crystal & symmetry & case & functional & remark & result \\
\hline
a-Ga-Zn-O (cation ratio Ga:Zn = 5:1) & - & Ga atom (bonded to 4 O; 2.53 Å from the defect) at interstitial H (charge +1; as a hydroxyl; nearest metals Ga at 2.4 Å, Ga at 2.4 Å, Ga at 2.4 Å, Ga at 2.5 Å and Ga at 2.9 Å) & LAK on r2SCAN geometries & such values missed their lab check; a learned potential made the glass & quadrupole coupling C_Q of ⁷¹Ga -8.4 MHz \\
amorphous indium gallium zinc oxide with an atomic ratio of In:Ga:Zn = 1:4:1 & - & O atom (bonded to 2 Ga and 1 Zn; 3.91 Å from the defect) at interstitial H (charge -1; as a hydroxyl; nearest metals Ga at 2.3 Å, Ga at 2.4 Å, Ga at 2.6 Å, Ga at 2.7 Å and Ga at 2.8 Å) & r²SCAN & such values missed their lab check; a learned potential made the glass; metals trap two of the electrons, and in HSE06 such forms are almost never as stable as charge +1; includes a lasting rearrangement of the glass & quadrupole coupling C_Q of ¹⁷O 5.59 MHz; field-gradient asymmetry η 0.25 \\
Cu diffusion along the coincidence-site-lattice interface between Ru(0001) and N-terminated TiN(111) & - & domain-matched at 16:13 surface unit cells, 13.9° twist, TiN carrying strains of 0.3% and 0.3% & RPBE & the same calculation in r2SCAN missed its lab check; an idealized interface; not relaxed in its magnetic state & segregation energy from its most stable site in bulk Ru (negative if bound) -0.75 eV \\
γ-InSe (R3m) doped with Ge on 3.12% of the In sites (5.3×10²⁰ cm⁻³) & - & bulk layered host, neutral dopants in periodic supercell geometry at the site neighboring 3 Se and 1 In (top half of the layer in z), lattice held at undoped r2SCAN+rVV10 values, site sym. 3m, w/o SOC & LAK on r2SCAN+rVV10 geometries & not checked against measurements; another form is close in energy, and other methods may prefer it; one dopant per cell can't show mixed charge states & number of free carriers per dopant in the host's bands 0.00 \\
a-In-Ga-O (cation ratio In:Ga = 1:1) & - & In atom (bonded to 5 O; 2.88 Å from the defect) at interstitial H (charge -1; as H on metal; nearest metals Ga at 1.5 Å, Ga at 2.6 Å, Ga at 2.9 Å, In at 2.9 Å and Ga at 3.0 Å) & HSE06 on r2SCAN geometries & such values missed their lab check, which had only other elements; a learned potential made the glass; usually not the lowest form at this charge; includes a lasting rearrangement of the glass & quadrupole coupling C_Q of ¹¹⁵In 261 MHz \\
zinc blende Zn$_{0.67}$Mg$_{0.33}$O doped with Sc on 12.5% of cation sites, charge-compensated by cation vacancies on 6.25% of cation sites & - & zero pressure, one Zn$_{23}$Mg$_{16}$Sc$_{6}$O$_{48}$ SQS & r²SCAN & not checked against measurements & energy relative to the wurtzite phase 18.4 meV per formula unit \\
m-HfO$_{2}$(001)/a-SiO$_{2}$ heterostructure & - & O atom (bonded to 2 Si at 1.62 to 1.66 Å with an angle of 118°; 5.2 Å from the defect's centre; 1.2 Å into the amorphous SiO2 from the interface) at an O vacancy (charge -1; spin moment 1 μB; 2.5 Å into the monoclinic HfO2 from the interface) in a stack & HSE06 ΔSCF & atoms' shifts narrowly missed their lab check; one small model of the interface; the mean of any spin-split line & core-level O 1s binding-energy shift (relative to the same atom without the defect) -0.27 eV \\
a-Ga$_{2}$O$_{3}$ & - & Ga atom (bonded to 5 O; to 4 O without the defect; 3.11 Å from the defect) at an O vacancy (charge +2; the missing O was bonded to 4 Ga; nearest metals Ga at 2.0 Å, Ga at 2.1 Å, Ga at 2.5 Å, Ga at 2.7 Å and Ga at 3.1 Å) & LAK on r2SCAN geometries & such values missed their lab check; a learned potential made the glass & quadrupole coupling C_Q of ⁷¹Ga 12.8 MHz \\
gas-phase ion-pair formation e⁻ + Cu(acac)(PMe3) → Cu(acac)⁻ + PMe3⁺ + e⁻ & - & acac: acetylacetonato & r2SCAN-D4//ωB97X-D3(BJ) & not checked against measurements & thermochemical threshold energy at 0 K 9.11 eV \\
overall reaction WF$_{6}$(g) + (3/2) CH$_{3}$OH(g) = W(s) + (3/2) CO(g) + 6 HF(g) & - & - & ωB97M(2) with measured sublimation enthalpies & the same calculation in ωB97M-V missed its lab check & reaction enthalpy at 298 K 3.68 eV \\
low-density a-InGaZnO$_{4}$ model with ρ = 4.75 g·cm⁻³ & - & O atom (neighbours Ga at 1.89 Å (which has 4 O), Ga at 1.91 Å (4 O), Zn at 1.95 Å (4 O); 2.12 Å from the defect) at an O vacancy (charge +2; the missing O was bonded to 2 In and 1 Ga; nearest metals Ga at 2.0 Å, In at 2.4 Å, Zn at 2.8 Å, Ga at 2.8 Å and In at 2.8 Å), spectrum broadened by 1 eV, photon energies calibrated using the experimental ZnO peak & LAK with a full core hole on r2SCAN geometries & such values missed their lab check; a learned potential made the glass; includes a lasting rearrangement of the glass & onset of the O K-edge absorption (where the cross-section reaches 0.25 Mb) 531.89 eV; centroid of the O K-edge absorption (over 528 to 548 eV) 538.38 eV; peak energy of the O K-edge absorption (1st of 3 peaks) 533.4 eV; peak energy of the O K-edge absorption (2nd of 3 peaks) 536.6 eV; peak energy of the O K-edge absorption (3rd of 3 peaks) 541.4 eV \\
barrier-top structure of the gas-phase oxygen transfer IrH(PF$_{3}$)$_{3}$ + N$_{2}$O → IrH(O)(PF$_{3}$)$_{3}$ + N$_{2}$ & - & S = 1 pathway, step 2 of 2 & ωB97X-D3(BJ) & - & N-O distance (bond that the reaction breaks) 1.53 Å; N-O Mayer bond order (bond that the reaction breaks) 0.73; Ir-O distance (bond that the reaction forms) 2.12 Å; Ir-O Mayer bond order (bond that the reaction forms) 0.61 \\
gas-phase ligand exchange Ir(hfac)(CO)2 + SiH2Cl2 → IrCl(CO)2 + SiH2ClOC(CF3)(CHC(CF3)(O)) & - & hfac: hexafluoroacetylacetonate & ωB97M-V//ωB97X-D3(BJ) & not checked against measurements & reaction enthalpy at 298 K 113.4 kJ/mol; Gibbs energy of reaction at 100 °C and 1 bar 100.7 kJ/mol; Gibbs energy of reaction at 200 °C and 1 bar 97.6 kJ/mol; Gibbs energy of reaction at 300 °C and 1 bar 94.6 kJ/mol; Gibbs energy of reaction at 400 °C and 1 bar 91.7 kJ/mol \\
Al(CH$_{3}$)$_{2}$Cl(ads) → Al(CH$_{3}$)Cl(ads) + CH$_{3}$(ads) on Al$_{3}$Ti(110) (Al termination, I precoverage 6.4 nm⁻²) & - & 1.4 nm² surface supercell & harmonic transition-state theory on rev-vdW-DF2 & this method missed its lab check on clean surfaces' barriers; the layer has a lower arrangement that the search missed; the barrier may be too high, as the path starts above the reactants' lowest state; the surface itself rearranges; counts from the reactant's rearranged layer; the top may be too high, as its layer is in a higher form than the reactant's; DFT didn't follow the whole path; may be too fast, as any rise to the separated fragments isn't counted & log10 of the reaction probability per collision from the gas (300 °C, if the layer doesn't block it) -18.7 \\
monoclinic ZrO$_{2}$ & P2$_{1}$/c & O$_{\mathrm{i}}$–Ti$_{\mathrm{Zr}}$ center, charge -1, spin 1/2, about C1 symmetry, nucleus: O with 3 Zr at 2.06 to 2.12 Å, 4.46 Å from the atom with the most spin & PBEsol on HSE06 geometries & this charge is never the stable one & isotropic ¹⁷O hyperfine coupling a -5.09 MHz; axial ¹⁷O hyperfine coupling b (A∥ = a + 2b) -4.59 MHz; quadrupole coupling eQVzz/h of ¹⁷O -0.59 MHz; net spin on the atom (in its Voronoi cell) 0.029 electrons \\
c-BAs & - & Re$_{\mathrm{B}}$ defect & HSE & a charge may not be stable & highest stable charge 0.00 e; lowest stable charge -1 e \\